GdMn₄Al₈ [I4/mmm, No. 139], (1 0 0) surface plane, terminated by GdAl₄ over Al and, on the other side, terminated by Al over Al and 4 Mn / r2SCAN meta-GGA / average surface energy: 1.46 J m-2 / average tensile surface stress (τ_11 + τ_22)/2: 0.6 N/m